Calculated properties

* clean (110)-oriented NiAl surface, W atom (in Cl4W; bonded to 4 Cl, and to Ni and Al of the surface) of reacted WCl6 (split into Cl4W (on Al and Ni) and 2 × Cl (on Al and Ni)), coverage 1.08 per nm²: PBEsol ΔSCF on r2SCAN+rVV10 geometries (remark: not checked against measurements; other products may be lower; less sure for a transition metal in a compound) W 4f7/2 chemical shift from tungsten bonded to 6 Cl in the free WCl$_6$ molecule, vacuum-referenced by adding the adsorbate-free surface's work function -5.89 eV